When CaBi2O6 (space group P4_2/mnm, #136) is calculated with r²SCAN+rVV10, the magnetic moment is 0.00 μB per atom.

We ran r2SCAN meta-GGA on Au4Al3 (space group I4/mmm, #139) and found that its bulk modulus is 124 GPa.

We ran r2SCAN meta-GGA on W2B3 (space group P-3m1, #164) and found that its shear modulus is 229 GPa and its Young's modulus is 552 GPa.

When the (110) surface plane of PdSiB2O6 (space group I-42d, #122) is calculated with r²SCAN+rVV10, the surface energy is 0.81 J/m².

When Mg3In2AlP3Se2S (space group Pmn2_1, #31) is calculated with a search for surface states (r²SCAN+rVV10) (remark: may differ on a face or cut of like energy), the theoretical semilocal surface band gap is 2.08 eV.

We ran r²SCAN+rVV10 on Mg3TeSe2 (space group Imm2) and found that its shear modulus is 16 GPa and its Young's modulus is 43 GPa.

When ZrSn2O6 (space group P-31m) is calculated with r2SCAN meta-GGA, the density is 6.41 g/cm³, the energy above competing phases is 99 meV/atom and the cohesive energy is 5.64 eV/atom.

We ran the study of doping limits (r²SCAN+rVV10, against HSE06's band edges) on TlScSe2 (space group R-3m, #166) and found that its p-type doping limit above the valence-band top is -1.53 eV and its n-type doping limit below the conduction-band bottom is 0.42 eV.

We ran r2SCAN meta-GGA on Sr2IrTaO6 (space group P21/c) and found that its formation energy is -2.69 eV per atom.

We ran HSE06 hybrid DFT on LiVMoS4 (space group Pmma, #51) and found that its theoretical least direct gap is 1.63 eV, its density is 4.09 g/cm³ and its energy above competing phases is 95 meV/atom.

When Pt3GeO8 (space group C2/m, #12) is calculated with r2SCAN meta-GGA, the shear modulus is 114 GPa and the Young's modulus is 295 GPa.

We ran GGA-PBEsol on the (21-31) surface of CaRh3Ga2 (space group P6/mmm) and found that its work function is 4.26 eV.

When Ni3V2O8 (space group P2_1/c, #14) is calculated with r²SCAN+U, the formation energy is -1.83 eV per atom.

When Mg23PtN16 (space group P1, #1) is calculated with r²SCANh, the theoretical band gap is 1.40 eV.

We ran r²SCAN+rVV10 on the (100) surface plane of Li4Sr4Sb3As (space group Pm, #6) and found that its surface energy is 0.81 J/m².

We ran r2SCAN meta-GGA on Zr3Ga (space group Pm-3n, #223) (remark: the magnetic order is undecided) and found that its magnetic moment is 0.07 μB per atom.

When Sc10C3O8 (space group P-1, #2) is calculated with r2SCAN meta-GGA, the formation energy is -2.77 eV per atom.

When Ca6Bi2S9 (space group C2/c) is calculated with DD-RSH-CAM with spin-orbit coupling, the theoretical excess of the least direct gap over the band gap by DD-RSH-CAM is 0.04 eV.

We ran HSE06 hybrid DFT on Li7Ag2As3 (space group P6_3/m, #176) and found that its theoretical band gap is 0.28 eV.

We ran r2SCAN meta-GGA on Cu2AuAl (space group I4/mmm) (no spin) and found that its volume is 13.6 Å³ per atom.

We ran r²SCAN+rVV10 on Ca3LaAs3 (space group R3c, #161) and found that its magnetic moment is 0.00 μB per atom.

We ran r2SCAN meta-GGA on GdCu8Mg3VSi3Te4Se12 (space group Pm, #6) and found that its formation energy is -0.62 eV per atom.

We ran r2SCAN meta-GGA on a neutral O vacancy in Ba3Ni2O6 (space group I4/mmm) (O-rich) and found that its formation energy is 0.39 eV.

We ran r2SCAN meta-GGA on Cu3VSe4 (space group P-43m) and found that its bulk modulus is 40 GPa.